First-principles data

Pnma ZrPtGe(101) on P4/mmm TiAl(110) by r²SCAN+rVV10 -> work of separation W_sep 3.46 J/m², closest atomic contact across the interface 2.46 Å, Φ(ZrPtGe) − Φ(TiAl) 0.43 eV
BN (110) (zinc blende structure) covered by Hf (0001) by r²SCAN+rVV10 (remark: this method failed its lab check) -> work of separation W_sep 2.91 J/m², work of adhesion Wad (at most 2γ_metal) 2.91 J/m², contact angle θ 70 deg
fluorite CaF₂ (110) covered by cubic CsF (100) by r²SCAN+rVV10 -> work of separation W_sep 0.50 J/m², closest atomic contact across the interface 2.27 Å, interface dipole Δ -1.24 eV
rhombohedral Bi₂Te₂Se (0001) covered by cubic CeO₂ (111) by r²SCAN+rVV10 -> work of separation W_sep 0.29 J/m², closest atomic contact across the interface 3.08 Å, interface dipole Δ 0.05 eV